PBE predicts that the (100) surface of MoSi2-type FeAl2 [I4/mmm] (7.4 Å film) (remark: doubtful) has a surface energy per unit area of 2.52 J m-2. PBE gives a (001)-oriented Na surface [#223] (film thickness 4.1 Å) a surface energy per unit area of 0.25 J m-2. As measured, Na (Im-3m) has a mean surface energy of 0.28 J/m². PET-OMAD-S (machine-learned potential) gives the (100) surface of Pd2PtCo3O6 [C2/m] (9.8 Å film) a surface energy per unit area of 1.87 J m-2. PET-OMat-S+D3(BJ) (machine-learned potential) gives a (0001)-oriented hexagonal LaCl3 surface (film thickness 4.4 Å) a surface energy per unit area of 0.26 J m-2. PBEsol predicts that the (0001) surface of hcp Ni [P63/mmc] (16.3 Å film) (remark: doubtful: it includes the strain energy of another functional's geometry) has a surface energy per unit area of 2.22 J m-2. In the lab, Ni (Fm-3m) shows a mean surface energy of 1.86 J/m². optB88-vdW predicts that a (11-20)-oriented ordered GaP0.5Sb0.5 surface [#166] (film thickness 7.4 Å) (remark: doubtful: it includes the strain energy of another functional's geometry) has a surface energy per unit area of 0.64 J m-2. PBE predicts that a (001)-oriented ordered Hf0.6Zr0.4 surface [#12] (film thickness 14.5 Å) has a surface energy per unit area of 1.84 J m-2. PBEsol predicts that a (11-20)-oriented CdGePAs surface [#160] (film thickness 10.2 Å) has a surface energy per unit area of 0.31 J m-2. MACE-MPA-0 (machine-learned potential) predicts that the (100) surface of HfCoNiSi2 [I-4m2] (7.4 Å film) has a surface energy per unit area of 2.17 J m-2. PBEsol gives a (110)-oriented Ru2TiTa surface [#123] (film thickness 8.7 Å) a surface energy per unit area of 2.54 J m-2. PBE+D3(BJ) gives the (0001) surface of 4H-Ag [P63/mmc] (4.7 Å film) (remark: doubtful: it includes the strain energy of another functional's geometry) a surface energy per unit area of 1.28 J m-2. Experimentally, Ag (Fm-3m) has a mean surface energy of 1.1 J/m². r²SCAN gives a (11-20)-oriented TaTiCN surface [#160] (film thickness 7.7 Å) a surface energy per unit area of 3.22 J m-2. PBE gives a (010)-oriented CoVZr2H6 surface [#38] (film thickness 3.6 Å) a surface energy per unit area of 1.39 J m-2. LDA predicts that a (10-10)-oriented GaCoHf surface [#189] (film thickness 11.9 Å) (remark: doubtful: it includes the strain energy of another functional's geometry) has a surface energy per unit area of 2.70 J m-2. PBE gives a (100)-oriented WVN2 surface [#44] (film thickness 8.5 Å) a surface energy per unit area of 2.52 J m-2. MACE-MPA-0 (machine-learned potential) predicts that a (10-10)-oriented NbTa2C3 surface [#164] (film thickness 10.9 Å) has a surface energy per unit area of 2.94 J m-2. PET-OMAD-S (machine-learned potential) predicts that a (001)-oriented rock-salt AgCl surface [#225] (film thickness 8.2 Å) has a surface energy per unit area of 0.19 J m-2. PBEsol predicts that a (110)-oriented MnP-type NiSi surface [#62] (film thickness 8.4 Å) has a surface energy per unit area of 2.25 J m-2. PBE predicts that the (010) surface of Ni2GeSi [Pmn21] (5.3 Å film) (remark: doubtful: it includes the strain energy of another functional's geometry) has a surface energy per unit area of 1.52 J m-2. r²SCAN predicts that a (001)-oriented HfGe2 surface [#63] (film thickness 9.4 Å) has a surface energy per unit area of 1.22 J m-2. PBEsol predicts that a (110)-oriented ZrSi2 surface [#63] (film thickness 7.1 Å) has a surface energy per unit area of 2.08 J m-2. PET-OMat-S (machine-learned potential) gives a (110)-oriented NiPtFe2 surface [#47] (film thickness 6.4 Å) a surface energy per unit area of 1.90 J m-2. PET-OMat-S (machine-learned potential) predicts that a (010)-oriented NiPtGeSi surface [#11] (film thickness 5.3 Å) has a surface energy per unit area of 1.29 J m-2. r2SCAN+rVV10 predicts that a (001)-oriented CoFe4 surface [#139] (film thickness 7.1 Å) (remark: doubtful: it includes the strain energy of another functional's geometry) has a surface energy per unit area of 2.99 J m-2.